DFT-PBE gives intermetallic PdCd$_3$ in Pm$\bar{3}$m, #221 (remark: doubtful) a mean Fermi speed of 11.95 10⁵ m/s.
DFT-PBE gives molybdenum cobalt nickel phosphide (Mo$_2$CoNiP$_2$) in P$\bar{6}$2m, #189 a calculated bandgap of 0.00 eV.
rVV10 predicts that ScB$_5$N$_6$ in P$\bar{6}$m2, #187 has a near-Fermi-level density of states (DOS, window half-width ≈ 0.4 eV) of 0.091 states/eV per atom.
WC gives a two-dimensional (2D) nanosheet of ordered W$_{0.5}$Mo$_{0.5}$Se$_2$ (uniaxially strained in-plane by +2.25%, normal to a shortest lattice vector, remaining dimensions unchanged) a calculated lowest direct band-gap energy E$_{dir}$ of 1.366 eV.
DFT-PBE gives ordered Sn$_{0.0625}$Si$_{0.25}$Ge$_{0.6875}$ in Pm, #6 ((010) in-plane biaxial strain of -1%) an E(ε) − E(0) of 2.182 meV atom⁻¹ and a direction-averaged in-plane stress σ$_{ip}$ (positive for tension) of -1.464 GPa.
GFN1-xTB (tight binding) predicts that Bi2Te3 in R-3m (-1.6% biaxial strain in the (0001) plane) has an E(ε) − E(0) of 2.120 meV atom⁻¹ and a direction-averaged in-plane stress σ$_{ip}$ (positive for tension) of -0.690 GPa.
PET-OMat-S (machine-learned potential) predicts that intermetallic CoPtNiAl$_3$ in Amm2, #38 has a heat of formation of -0.71 eV per atom.
DFT (LDA) gives KAlTi2O6 in Amm2 a heat of formation of -3.08 eV per atom.
DFT (LDA) predicts that K$_2$Na$_2$H$_4$SeS$_3$ in Cm, #8 has an electron effective mass of 0.33 m₀.
PBE+D3(BJ) predicts that Sb$_2$S$_3$ in R$\bar{3}$m, #166 ((0001) biaxial strain, ε$_∥$ = +1.5%, ε$_⊥$ = 0) has a mean nearest-neighbour (NN) spacing of 2.720 Å, a shortest Sb–neighbor distance in the first coordination shell of 2.679 Å and a longest Sb bond length in the first coordination shell of 2.887 Å.
DFT (LDA) predicts that Hf2Zr2C3N in R-3m (-3.6% biaxial strain in the (0001) plane) has a near-Fermi-level density of states (DOS, window half-width ≈ 0.2 eV) of 0.179 states/eV per atom.
MACE-MPA-0 (machine-learned potential) gives AlCNi3 in Pm-3m (-2.25% biaxial strain in the (001) plane) an E(ε) − E(0) of 13.37 meV atom⁻¹ and a direction-averaged in-plane stress σ$_{ip}$ (positive for tension) of -9.341 GPa.